bare Cu(111), tricarbonyl(1,3-cyclohexadiene)ruthenium adsorbed on a full inhibitor layer of pyridine (bound by pyridine → C5H4N* + ½ H2; 4.7 per nm²), less one molecule per cell,, 1.48 nm² cell by rev-vdW-DF2//r2SCAN+rVV10 (remark: not checked against measurements) → molecular E_ads, negative for exothermic adsorption -0.57 eV
bare Ru(0001), reaction Hf(NMe2)4 → Hf(NMe2)3* + NMe2* (Hf(NMe2)4 = tetrakis(dimethylamido)hafnium) at a full inhibitor layer of benzenethiol (bound by PhSH → C6H5S* + ½ H2; 1.9 per nm²), 1.57 nm² cell by rev-vdW-DF2//r2SCAN+rVV10 (remark: not checked against measurements; the inhibitors move aside, over an unknown barrier) → ΔE, separated reactants → adsorbed products 0.16 eV
pristine (100) surface of TiN, reaction CH3O3S* + H2 → MeSO3H + H* at a full inhibitor layer of methanesulfonic acid (bound by MeSO3H → CH3SO3* + ½ H2; 5.6 per nm²), surface cell area 1.78 nm², p = 10 Pa by transition-state theory on r2SCAN+rVV10 (remark: this method missed its lab check on layers' densities and losses) → activation energy of the reaction from the adsorbed state, from the local Arrhenius slope at 250 °C 2.63 eV, log10(ν / s⁻¹) of the reaction out of the adsorbed state at 250 °C 10.3, log10 k_fwd (k_fwd in s⁻¹, adsorbed reactant) at 250 °C -15.0, lg(k_rev/s⁻¹), T = 250 °C 9.3, E_a for desorption of the gaseous product (Arrhenius, 250 °C) 1.19 eV, log10 of the pre-exponential of the product desorption step in s⁻¹ at 250 °C 19.9
hydroxylated m-HfO2(-111) (2.3 terminal OH/nm², 2.3 bridging OH/nm²), reaction O-[C3H9Si]* + HfCl4 → O-HfCl3* + [C3H9Si]Cl at a full inhibitor layer of (dimethylamino)trimethylsilane (bound by SiMe3(NMe2) + H* → SiC3H9* + C2H7N; 3.1 per nm²), surface cell area 1.31 nm², p = 10 Pa by transition-state theory on r2SCAN+rVV10 (remark: not checked against measurements; a higher saddle may lie on the way; with estimated vibrations) → activation energy of the reaction from the adsorbed state, from the local Arrhenius slope at 250 °C 2.38 eV, log10(ν / s⁻¹) of the reaction out of the adsorbed state at 250 °C 11.2, log10 k_fwd (k_fwd in s⁻¹, adsorbed reactant) at 250 °C -11.8, log10 γ (γ = reaction probability per collision) at 250 °C -26.0
amorphous SiO2 with 4.1×10¹⁴ OH/cm², tris(methylcyclopentadienyl)yttrium adsorbed, surface cell area 1.45 nm² by r2SCAN+rVV10 (remark: not checked against measurements; one patch of a glass that a learned potential made; the slab has a lower form) → molecular E_ads, negative for exothermic adsorption -1.41 eV
(0001)-oriented β-Si3N4 surface functionalized with chlorine at 6.0 atoms/nm² and NH at 6.0 groups/nm², reaction MoF6 → MoF5(Cl)* + F* (in which the surface's Si-Cl bond parts, with what it took from the surface in brackets), surface cell area 1.50 nm² by r2SCAN+rVV10 (remark: this method missed its lab check on barriers) → ΔE‡ (from the adsorbed state) 1.69 eV, transition-state energy referenced to the reactants at infinite separation 1.43 eV
clean W(110), reaction Hf(NMe2)4 → Hf(NMe2)3* + NMe2* (Hf(NMe2)4 = tetrakis(dimethylamido)hafnium) at a full inhibitor layer of (dimethylamino)dimethyl(octyl)silane (bound by SiMe2(nOct)(NMe2) → SiC11H26N* + CH3*; 1.3 per nm²), surface cell area 1.48 nm² by r2SCAN+rVV10 (remark: not checked against measurements; a product has no bond to the surface, and might desorb; includes a rearrangement of the surface; the inhibitors move aside, over an unknown barrier) → ΔE, separated reactants → adsorbed products -0.05 eV
model ruthenium native oxide, disordered RuO2 on Ru(0001), OH density 3.8 per nm², reaction [C4H9S]* + MoCl5 → Cl* + [C4H9S]MoCl4 at a full inhibitor layer of butanethiol (bound by BuSH + OH* → C4H9S* + H2O; 3.8 per nm²), less one molecule per cell,, surface cell area 1.57 nm², p = 10 Pa by transition-state theory on r2SCAN+rVV10 (remark: not checked against measurements; from a constrained structure, not a true saddle; its electronic state is in doubt; one patch of a glass that a learned potential made; the adsorbed precursor is ionized, so this holds only at about one per cell; the reference layer relaxed to a lower form; with estimated vibrations) → log10 of the net rate per site in s⁻¹ at 250 °C, ignoring competing reactions 2.5, log10 of the net rate per site in s⁻¹ at 400 °C, ignoring competing reactions 3.1, log10 of the net rate per site in s⁻¹ at 550 °C, ignoring competing reactions 2.9